BaCa3Al8 (space group Cm), Zn replacing Al (ZnAl) (site 2 of 4), 1 in 24
functional: PET-OMat-S (machine-learned potential)
substitution energy: 0.1 eV

Pt2Si3 (space group P6_3/mmc), Au replacing Pt (AuPt), 1 in 16
functional: r2SCAN
lattice constant a: 3.923 angstrom
unit-cell parameter c: 12.01 angstrom
mean distance between the dopant and its 8 nearest neighbours: 2.611 angstrom
lattice volume change on a per-atom basis: 0.664 %

MgSe (space group Cm)
functional: r2SCAN
hole effective mass mh* harmonically averaged over directions: 0.619 m_0

Cs2NiBrCl5 (space group I4mm), Se replacing Br (SeBr), 1 in 4
functional: SevenNet-0 (machine-learned potential)
substitution energy: 1.0 eV

RhIn2 (space group Fm-3m), (111) face, 7.2 Å film
functional: LDA
DOS within ~0.2 eV of EF: 0.626 states/eV per atom

TiNbGe (space group I4/mmm)
functional: r2SCAN
E_form: -0.6 eV/atom

TiVN (space group P3m1)
functional: BEEF-vdW
DOS within ~0.4 eV of EF: 0.552 states/eV per atom

NaAg2BiBr6 (space group R3)
functional: r2SCAN
lattice constant a: 7.269 angstrom
unit-cell parameter c: 19.79 angstrom

Cu3SbS4 (space group Pmn21), Zn substituting for Cu (site 1 of 2), 1 in 12
functional: LDA
DOS within ~0.4 eV of EF: 0.349 states/eV per atom

Pt3CuAl2 (space group P4/mmm)
functional: r2SCAN
E_form: -0.8 eV/atom

CdAs2 (space group I4_122), Zn replacing Cd (ZnCd), 1 in 8
functional: MACE-MPA-0 (machine-learned potential)
substitution energy: 0.1 eV

Ti2NiAl (space group I4/mmm)
functional: optPBE-vdW
DOS within ~0.4 eV of EF: 1.088 states/eV per atom

Ba6SeS4 (space group C2/m)
functional: PET-OMAD-S (machine-learned potential)
E_form: -1.9 eV/atom

monoclinic wolframite-type CuWO4 (space group P2/c), (010) surface, 11.0 Å film
functional: r2SCAN
remark: not the ground state
E_vac − E_VBM: 7.7 eV

Hf3Zr3In (space group P6_3/m), neutral Hf vacancy defect (VHf), 28-atom cell, from the pure elements
functional: r2SCAN
ΔEf: 2.2 eV

AgCu (space group P4/mmm), (110) face, 4.1 Å film
functional: HSE06
remark: doubtful
DOS within ~0.2 eV of EF: 0.207 states/eV per atom

Bi2Sb4S4Te5, Ge replacing Bi (GeBi) (next to 2 S and 4 Te) in a sheet, 1 in 4
functional: HSE06
calculated widest band gap in the vicinity of the Fermi level: 0.778 eV
calculated electronic gap between occupied and empty levels: 0.231 eV
maximum atom-resolved spin moment: 0.150 Bohr magnetons

ScGa5Al2N8 (space group Cm), Fe substituting for Ga (site 5 of 5), 1 in 10
functional: r2SCAN+rVV10
total magnetic moment per cell: 5 Bohr magnetons
maximum atom-resolved spin moment: 3.750 Bohr magnetons

SnPt2Se6 (space group P-31m), sheet, 1 layer
functional: HSEsol
E_vac − E_VBM: 6.4 eV

Cu2SiO3 (space group Cmc2_1), (110) face, 14.0 Å film
functional: LDA
remark: doubtful: it includes the strain energy of another functional's geometry
E_surf: 0.7 J m-2

ScPt2Ge (space group Cmcm)
functional: PBEsol
DOS within ~0.4 eV of EF: 0.304 states/eV per atom
arithmetic mean of the Voigt and Reuss shear moduli: 61.61 GPa
Hill Young's modulus EH: 165.6 GPa
maximum zone-centre phonon frequency ω_max of the modelled cell: 285.4 cm-1
Poisson's ratio (Hill): 0.344
longitudinal sound speed in the polycrystalline material: 4.476 km/s

Sr4Sb2N, (100) film, about 10 Å thick (on the ordered crystal's own axes), with As for the outermost Sb
functional: HSEsol+SOC
WF: 3.4 eV

LaAg3In2 (space group P6_3/mmc), neutral In antisite on the Ag site (InAg) (11-fold site), 36-atom cell, from the pure elements
functional: SevenNet-l3i5 (machine-learned potential)
ΔEf: 0.0 eV

alpha-Mg2C3, Ag replacing Mg (AgMg), 1 in 16
functional: LDA
remark: doubtful: the moment doesn't fit the electron count, so bands are partly filled on this k-mesh
total magnetic moment per cell: 0.662 Bohr magnetons
maximum atom-resolved spin moment: 0.090 Bohr magnetons

TiNb2Mo3 (space group P4/mmm), Cr substituting for Nb, 1 in 8
functional: r2SCAN+rVV10
DOS within ~0.4 eV of EF: 0.964 states/eV per atom

ScRu2Ge2 (space group I4/mmm), neutral Ru vacancy defect (VRu), 25-atom cell, from the pure elements
functional: r2SCAN+SOC
ΔEf: 1.1 eV

Hf3TiSe4Te4 (space group P3m1), Bi replacing Se (BiSe) (site 3 of 4), 1 in 12
functional: rVV10
DOS within ~0.4 eV of EF: 0.420 states/eV per atom

PtSi3As2 (space group P1), Pd replacing Pt (PdPt) (site 2 of 2), 1 in 6
functional: evGW@r2SCAN
calculated widest band gap in the vicinity of the Fermi level: 0.855 eV
calculated electronic gap between occupied and empty levels: 0.855 eV

PdAg8 (space group I4/mmm)
functional: r2SCAN
average volume per atom: 17 Å³/atom

MgScIr2Ga2 (space group P-3m1)
functional: HSE12
calculated band gap: 0.0 eV

Hf3Zr3FeBi2 (space group P31m), Sc replacing Zr (ScZr), 1 in 9
functional: PBEsol
substitution energy: -0.2 eV

KYIn2I6 (space group R3), neutral In vacancy defect (VIn) (site 2 of 2), 30-atom cell
functional: r2SCAN
total magnetic moment per cell: 1 Bohr magnetons
maximum atom-resolved spin moment: 0.348 Bohr magnetons